Relaxed structures from a DFT study of a free-standing (111) film of 10 cation layers cut from polar orthorhombic (Pca21) ZrO2; polar axis c, bare

They can include metastable forms, forms that only their symmetry keeps from distorting, and reference structures, such as a clean host or a free molecule. Many lattices were held, and may come from another functional. Learned potentials proposed many of the starting structures, and made any amorphous part.

A film (80 O and 40 Zr atoms), relaxed in r2SCAN+rVV10:
120
Lattice="7.1749 0 0 3.5716 6.3778 0 0 0 42.5" pbc="T T F"
O 8.753 5.116 6.985
O 4.706 6.079 7.154
O 3.445 2.335 7.272
O 7.051 2.348 7.594
Zr 3.328 4.793 7.926
Zr 1.752 1.387 8.006
Zr 5.137 1.684 8.231
Zr 7.295 4.406 8.227
O 3.49 0.11 8.742
O 5.209 3.833 8.654
O 9 3.536 8.958
O 6.41 0.014 9.124
O 1.514 1.264 10.055
O 4.722 1.853 10.159
O 7.118 4.406 10.395
Zr 3.442 0.249 10.896
O 3.391 4.352 10.861
Zr 8.839 3.177 11.082
Zr 5.308 3.593 11.093
Zr 7.065 0.104 11.153
O 5.337 5.699 11.732
O 6.941 2.134 11.805
O 8.712 6.144 11.813
O 3.002 1.928 12.088
O 8.512 3.748 13.045
O 5.104 3.494 13.115
O 10.644 6.348 13.403
O 6.943 6.358 13.794
Zr 6.997 2.316 13.97
Zr 8.809 5.525 14.028
Zr 3.434 2.192 14.116
Zr 5.201 5.388 14.091
O 5.267 1.403 14.645
O 1.545 1.574 14.698
O 3.319 4.152 14.892
O 6.8 4.079 14.987
O 8.716 5.611 16.109
O 5.069 5.674 16.109
O 3.408 1.984 16.389
O 6.95 2.019 16.543
Zr 5.187 1.108 17.021
Zr 1.584 1.167 17.008
Zr 6.959 4.309 17.039
Zr 3.362 4.356 16.995
O 5.132 3.513 17.615
O 8.772 3.466 17.592
O 6.919 6.213 17.896
O 10.489 6.203 17.917
O 1.562 1.32 19.077
O 5.139 1.327 19.076
O 3.351 4.074 19.399
O 6.955 4.053 19.361
Zr 5.148 3.211 19.948
Zr 3.366 0.037 19.966
Zr 6.954 0.025 19.983
Zr 8.745 3.199 19.962
O 5.152 5.54 20.545
O 8.724 5.549 20.554
O 3.352 1.911 20.854
O 6.943 1.911 20.855
O 5.147 3.393 22.021
O 8.736 3.394 22.026
O 6.935 6.141 22.33
O 10.527 6.132 22.319
Zr 3.362 2.105 22.924
Zr 6.949 2.109 22.921
Zr 5.146 5.271 22.902
Zr 8.729 5.276 22.901
O 1.565 1.241 23.499
O 5.158 1.237 23.496
O 3.356 3.985 23.803
O 6.941 3.987 23.801
O 5.147 5.465 24.97
O 8.733 5.465 24.97
O 3.363 1.833 25.267
O 6.948 1.836 25.271
Zr 1.567 0.969 25.84
Zr 5.156 0.969 25.842
Zr 3.359 4.183 25.874
Zr 6.946 4.183 25.875
O 5.151 3.312 26.444
O 8.74 3.312 26.443
O 6.941 6.064 26.746
O 10.528 6.065 26.744
O 1.573 1.162 27.915
O 5.161 1.162 27.916
O 3.357 3.911 28.21
O 6.945 3.91 28.209
Zr 5.15 3.044 28.784
Zr 8.738 3.044 28.784
Zr 6.94 6.274 28.819
Zr 10.527 6.273 28.818
O 5.146 5.384 29.382
O 8.734 5.385 29.383
O 3.369 1.774 29.69
O 6.956 1.774 29.69
O 5.164 3.229 30.868
O 8.751 3.229 30.868
O 6.939 6.013 31.139
O 10.527 6.013 31.139
Zr 5.145 5.127 31.701
Zr 8.732 5.127 31.7
Zr 3.355 1.999 31.784
Zr 6.942 1.999 31.783
O 1.562 1.092 32.363
O 5.15 1.091 32.362
O 3.377 3.888 32.621
O 6.964 3.888 32.621
O 5.177 5.329 33.755
O 8.765 5.327 33.754
O 3.355 1.729 34.029
O 6.941 1.729 34.029
Zr 1.535 0.816 34.573
Zr 5.123 0.813 34.573
Zr 3.374 4.126 34.708
Zr 6.961 4.126 34.707
O 5.161 3.199 35.32
O 8.748 3.197 35.319
O 3.409 6.017 35.515
O 6.999 6.016 35.515
